rev-vdW-DF2 run on the reaction Ru(acac)2(CO)2* → Ru(acac)(CO)2* + acac* on Ru(0001) precovered with 15.7 Zn per nm², 1.59 nm² cell, acac: acetylacetonate (remark: this method missed its lab check on clean surfaces' barriers; DFT didn't follow the whole path) finished: activation barrier from the adsorbed reactant = 1.06 eV, energy of the transition state relative to the gas-phase reactant = 0.56 eV
r2SCAN+rVV10//rev-vdW-DF2 run on the reaction Pt(CH3)(cod)* → Pt(cod)* + CH3* on Pt(111), cod: 1,5-cyclooctadiene (remark: the same calculation in rev-vdW-DF2 missed its lab check) finished: activation barrier from the adsorbed reactant = 0.50 eV
rev-vdW-DF2 run on the reaction Si2Cl6* → SiCl2SiCl3* + Cl* on Si-terminated C54-TiSi2(111) precovered with 8.8 Si per nm², 1.36 nm² cell (remark: this method missed its lab check on clean surfaces' barriers; DFT didn't follow the whole path) finished: activation barrier from the adsorbed reactant = 0.45 eV, reverse activation barrier from the separately adsorbed products = 1.09 eV, energy of the transition state relative to the gas-phase reactant = -0.10 eV, energy of the transition state less that on the clean surface, both relative to the gas = -0.02 eV
RPBE//rev-vdW-DF2 run on surface reaction HCOOH* → CHOH* + O* over Ir(111) at a Me-amd coverage of 2.5 per nm², 1.61 nm² cell, Me-amd: N,N'-dimethylacetamidinate finished: activation barrier from the adsorbed reactant = 1.76 eV, reverse activation barrier from the separately adsorbed products = 0.84 eV
r2SCAN+rVV10//rev-vdW-DF2 run on the reaction AlH(CH3)2* → AlH(CH3)* + CH3* on Al/Ru-terminated RuAl(110) (remark: the same calculation in rev-vdW-DF2 missed its lab check; it probably has a faster way to split; the saddle is mainly another motion than the bond's breaking; the slab's lower magnetic state isn't used) finished: activation barrier from the adsorbed reactant = 0.07 eV, energy of the transition state relative to the gas-phase reactant = -3.13 eV
optB88-vdW//rev-vdW-DF2 run on the reaction Rh(acac)(cod)* → Rh(acac)* + cod* on Rh(211), acac: acetylacetonate, cod: 1,5-cyclooctadiene (remark: the same calculation in rev-vdW-DF2 missed its lab check; the barrier may be too low, as DFT didn't follow the whole path; the barrier may be far too high, as the path may not begin at the reactant's lowest pose; DFT didn't follow the whole path) finished: activation barrier from the adsorbed reactant = 0.45 eV, energy of the transition state relative to the gas-phase reactant = -3.00 eV
r2SCAN+rVV10//rev-vdW-DF2 run on SiH₃CH₃* → SiH₂CH₃* + H* on Cl-precovered Ni/Si-terminated NiSi(111) (6.9 Cl/nm²), A = 1.16 nm² (remark: the same calculation in rev-vdW-DF2 missed its lab check on clean surfaces' barriers; the saddle has no imaginary mode on a rigid slab; the surface itself rearranges) finished: activation barrier from the adsorbed reactant = 0.10 eV
r2SCAN+rVV10//rev-vdW-DF2 run on the reaction Cu(C2H5)* → Cu* + C2H5* on Al/Cu-terminated θ-CuAl2(101) (remark: the same calculation in rev-vdW-DF2 missed its lab check) finished: activation barrier from the adsorbed reactant = 0.06 eV
r2SCAN+rVV10//rev-vdW-DF2 run on cleavage of SiH₂Cl₂* into SiHCl₂* + H* on a CoSi₂(111) slab terminated by Si and pre-covered by 1.3 diisopropylacetamidinate per nm², 1.49 nm² cell, iPr-amd: N,N'-diisopropylacetamidinate (remark: the same calculation in rev-vdW-DF2 missed its lab check on clean surfaces' barriers) finished: activation barrier from the adsorbed reactant = 0.71 eV, reverse activation barrier from the separately adsorbed products = 2.22 eV, energy of the transition state relative to the gas-phase reactant = 0.33 eV
r2SCAN+rVV10//rev-vdW-DF2 run on reaction Ti(CH₃)Cl₃* → Ti(CH₃)Cl₂* + Cl* on Al-terminated Al₃Ti(110) precovered with 7.1 CH₃ per nm², A = 1.4 nm² (remark: the same calculation in rev-vdW-DF2 missed its lab check on clean surfaces' barriers; an adsorbed state may be short-lived; the layer has a lower arrangement that the search missed; the surface itself rearranges; the layer rearranges into a higher form than its reference, and a lower one may exist; the search may have missed a lower arrangement of the layer; the layer is metastable; a lower path may have been missed; only an estimate, as no saddle converged) finished: activation barrier from the adsorbed reactant = 1.66 eV
rev-vdW-DF2 run on the reaction CH3CH(CH3)NCHCH3* → CH3CH(CH3)NCCH3* + H* on Al-terminated Ni2Al3(10-11) (remark: this method missed its lab check) finished: activation barrier from the adsorbed reactant = 0.51 eV, energy of the transition state relative to the gas-phase reactant = -1.73 eV
r2SCAN+rVV10//rev-vdW-DF2 run on reaction Ni(CH2CHCH2)(Cp)* → Ni(CH2CHCH2)* + (Cp)* on Al/Ni-terminated NiAl(110) precovered with 3.0 (Cp) per nm², A = 1.64 nm² (remark: the same calculation in rev-vdW-DF2 missed its lab check on clean surfaces' barriers; the barrier may be too high, as the path starts above the reactants' lowest state; DFT didn't follow the whole path) finished: activation barrier from the adsorbed reactant = 2.08 eV, energy of the transition state relative to the gas-phase reactant = 1.48 eV
r2SCAN+rVV10//rev-vdW-DF2 run on splitting of surface-bound CoO(Me-amd) into CoO and Me-amd adsorbates on the (0001) face of cobalt, Me-amd: N,N'-dimethylacetamidinate (remark: the same calculation in rev-vdW-DF2 missed its lab check; the saddle has no imaginary mode on a rigid slab) finished: activation barrier from the adsorbed reactant = 0.90 eV
rev-vdW-DF2 run on the reaction PH* → H* + P* on Al/Cu-terminated η2-CuAl(001) (axes b < c < a) (remark: this method missed its lab check) finished: activation barrier from the adsorbed reactant = 0.48 eV
RPBE//rev-vdW-DF2 run on reaction Ni(CH2CHCH2)(Cp)* → Ni(CH2CCH2)(Cp)* + H* on Ni-terminated δ-Ni2Si(100) (axes b < a < c) precovered with 4.8 I per nm², A = 1.05 nm² (remark: the barrier may be too high, as the path starts above the reactants' lowest state; the layer rearranges into a higher form than its reference, and a lower one may exist; a lower path may have been missed; the reactant is unbound in this method, so this means little) finished: activation barrier from the adsorbed reactant = 1.35 eV
RPBE//rev-vdW-DF2 run on the reaction Mo((CH3)3CN)2(N(CH3)2)* → Mo((CH3)3CN)2* + N(CH3)2* on Mo/Si-terminated tetragonal MoSi2(110) finished: activation barrier from the adsorbed reactant = 0.58 eV